NiUO4 (space group Imma)
functional: r²SCAN+U shifted to the HSE06 gap
n(0): 2.27
ε_inf: 5.16
589 nm refractive index: 2.37
Δn (long-wavelength limit): 0.221
optical birefringence at 589 nm: 0.249
Abbe number: 18

Hf3Co4Ge2Si2 (space group Immm)
functional: r²SCAN
C44: 113 GPa
C55: 113 GPa
C66: 139 GPa